First-principles data

r2SCAN predicts that Mo on the Ga site in luzonite-type Ga₀.₇₅Al₀.₂₅As (chemically ordered alloy) (remark: this charge state isn't settled) has a Bader charge of the Mo atom (defect charge 0) of 0.83 e.
r2SCAN+rVV10 gives interstitial Mo in rhombohedral Bi₂Se₃ [R3̄m] a Bader charge of the Mo atom (defect charge +3) of 1.23 e.